Compound; System; Method; Remark; 0→1 transition wavenumber (Morse oscillator estimate) [cm-1]
(10-10) surface of β-Si3N4 bearing 4.5 NH2 and 4.5 NH per square nanometer; band of the antisymmetric N-H stretch of weakly hydrogen-bonded NH2 bonded to Si (one mode per cell) at the reacting site after the step N-H* + HfCl4 → N-HfCl3* + HCl, 1.3 nm² supercell; r2SCAN+rVV10; "such values missed their lab check in r2SCAN+rVV10; the product may have lower forms; rough for a hydrogen-bonded group"; 3346
α-cristobalite SiO2(101) with 4.9 single silanols per nm²; "band of the O-H stretch of hydrogen-bonded OH bonded to Si (the lower in wavenumber of 2 such; one mode per cell) at the reacting site after the step O-H* + SiMe3(OEt) → O-SiMe2(OEt)* + CH4, 1.6 nm² cell"; r2SCAN+rVV10; "such values missed their lab check in r2SCAN+rVV10; the product may have lower forms; rough for a hydrogen-bonded group"; 3189